Compound  Symmetry  Method  Enthalpy of formation [eV per atom]
Sn2(PO4)F  P2_1/c  r2SCAN+rVV10  -2.1